Calculated properties

At the PBE level, tetragonal LaOF shows a bulk modulus B_0 of 105 GPa.